- chalcopyrite MgSnAs2: full matrix elements in PBEsol, on HSE06's bands electron mobility from full matrix elements 4000 cm²/(V s)